Compound & Symmetry & Functional & Result \\
\hline
monoclinic Na$_{3}$Er$_{2}$BiS$_{6}$ & C2/m & DFT-r2SCAN & Er 5d PDOS per atom integrated over occupied states 1.8; Bi 6s PDOS per atom integrated over occupied states 2.0; occupied Bi 6s band centre relative to the VBM -9.35 eV; Bi 6p PDOS per atom integrated over occupied states 2.1; S 3p PDOS per atom integrated over occupied states 4.9; occupied S 3p band centre relative to the VBM -1.74 eV \\
Ba2NdIrO6 & Fm-3m & DFT-r2SCAN & Ba 5p PDOS per atom integrated over occupied states 5.9; occupied Ba 5p band centre relative to E$_{F}$ -12.66 eV; Nd 5d PDOS per atom integrated over occupied states 1.4; occupied Nd 5d band centre relative to E$_{F}$ -3.88 eV; Ir 5d PDOS per atom integrated over occupied states 6.3; occupied Ir 5d band centre relative to E$_{F}$ -4.69 eV \\
orthorhombic Ca$_{3}$LaPt$_{2}$ & Pmc2$_{1}$ & DFT-r2SCAN & La 5d PDOS per atom integrated over occupied states 2.4; occupied La 5d band centre relative to E$_{F}$ -2.17 eV; La 4f PDOS per atom integrated over occupied states 0.2; occupied La 4f band centre relative to E$_{F}$ -2.30 eV; Pt 5d PDOS per atom integrated over occupied states 9.3; occupied Pt 5d band centre relative to E$_{F}$ -3.22 eV \\
monoclinic Th(SO$_{4}$)$_{2}$·9H$_{2}$O & P2$_{1}$/m & r²SCAN+rVV10 & Th 6d PDOS per atom integrated over occupied states 1.3; occupied Th 6d band centre relative to the VBM -4.02 eV; Th 5f PDOS per atom integrated over occupied states 0.5; occupied Th 5f band centre relative to the VBM -2.74 eV; H 1s PDOS per atom integrated over occupied states 0.4; occupied H 1s band centre relative to the VBM -6.53 eV \\
tetragonal Hf$_{2}$Pd$_{2}$Ag$_{2}$InAl & P-4m2 & DFT-r2SCAN & In 5s PDOS per atom integrated over occupied states 1.1; occupied In 5s band centre relative to E$_{F}$ -6.57 eV; In 5p PDOS per atom integrated over occupied states 2.6; occupied In 5p band centre relative to E$_{F}$ -3.12 eV; Al 3p PDOS per atom integrated over occupied states 2.6; occupied Al 3p band centre relative to E$_{F}$ -3.14 eV \\
orthorhombic La$_{3}$CuO$_{2}$S$_{3}$ & Pnma & DFT-r2SCAN & La 5d PDOS per atom integrated over occupied states 1.3; occupied La 5d band centre relative to the VBM -3.46 eV; La 4f PDOS per atom integrated over occupied states 0.2; occupied La 4f band centre relative to the VBM -2.58 eV; Cu 3d PDOS per atom integrated over occupied states 9.7; occupied Cu 3d band centre relative to the VBM -1.90 eV \\
Ba3ZnIn & P21/c & DFT-r2SCAN & In 5p PDOS per atom integrated over occupied states 3.2; occupied In 5p band centre relative to E$_{F}$ -1.15 eV \\
HfAuGa & F-43m & DFT-r2SCAN & Hf 5d PDOS per atom integrated over occupied states 3.0; occupied Hf 5d band centre relative to the VBM -2.40 eV; Au 5d PDOS per atom integrated over occupied states 9.3; occupied Au 5d band centre relative to the VBM -5.75 eV; Ga 4s PDOS per atom integrated over occupied states 1.2; occupied Ga 4s band centre relative to the VBM -6.39 eV \\
triclinic C$_{8}$H$_{21}$Cl$_{2}$NOPdS$_{2}$ & P-1 & r²SCAN+rVV10 & Cl 3p PDOS per atom integrated over occupied states 5.6; occupied Cl 3p band centre relative to the VBM -1.04 eV \\
Fr3Br2Cl & P-3m1 & r²SCAN+rVV10 & Br 4p PDOS per atom integrated over occupied states 5.8; occupied Br 4p band centre relative to the VBM -0.23 eV; Cl 3p PDOS per atom integrated over occupied states 5.8; occupied Cl 3p band centre relative to the VBM -0.66 eV \\
tetragonal YMg$_{2}$ZrAu$_{4}$ & P4/mmm & DFT-r2SCAN & Y 4d PDOS per atom integrated over occupied states 2.5; occupied Y 4d band centre relative to E$_{F}$ -2.64 eV; Zr 4d PDOS per atom integrated over occupied states 3.4; occupied Zr 4d band centre relative to E$_{F}$ -2.55 eV; Au 5d PDOS per atom integrated over occupied states 9.6; occupied Au 5d band centre relative to E$_{F}$ -5.04 eV \\
tetragonal Ni$_{2}$PdAl$_{2}$ & P4/mbm & DFT-r2SCAN & Ni 3d PDOS per atom integrated over occupied states 8.9; occupied Ni 3d band centre relative to E$_{F}$ -2.06 eV; Pd 4d PDOS per atom integrated over occupied states 9.3; occupied Pd 4d band centre relative to E$_{F}$ -3.06 eV; Al 3p PDOS per atom integrated over occupied states 2.4; occupied Al 3p band centre relative to E$_{F}$ -4.03 eV \\